Simulation summary

1. aqueous-phase scission of the silicon–germanium bond in SiF3-Ge(GeH3)3 (a molecular model for SiGe) by the OH⁻ ion, 3 further explicit waters, etchant at 1 mol/L, associative path: r2SCAN-D4/SMD//B3LYP-D4 (remark: this method missed its lab check; in ωB97M-V/SMD it lies below a neighboring minimum, so is no barrier from that side) Gibbs energy of the fifth transition state relative to the separated reactants (H transfer, 25 °C) -66.0 kJ/mol